Computed values

CsPbCrF6 (space group Imma, No. 74) by r2SCAN+U => mean local plus induced spin moment per Cr atom 3 μ_B
Tl3CdBr6 (space group P21/c, No. 14) by r2SCAN+rVV10 => shortest Cd–Br distance 2.74 Å, shortest Tl–Br distance 2.94 Å
HgMn(SeCN)4 (space group I-4, No. 82) by r²SCAN => electric field gradient Vzz at N -3.90 ×10²¹ V/m², electric field gradient asymmetry η at the nitrogen nucleus 0.42, magnitude of the N quadrupole coupling constant 1.93 MHz, frequency of the uppermost N NQR line 1.64 MHz, electric field gradient Vzz at Se 52.3 ×10²¹ V/m², electric field gradient asymmetry η at the selenium nucleus 0.65
Mg2HgTe3 (space group Cc) by r2SCAN+rVV10 => conduction-band density-of-states effective mass 0.17 m_0, conduction band effective density of states Nc at 300 K 1.8e+18 cm^-3, splitting between the lowest and second-lowest conduction bands 0.52 eV, hole eff. mass 0.80 m_0, hole DOS effective mass 2.0 m_0, Nv at 300 K 7.2e+19 cm^-3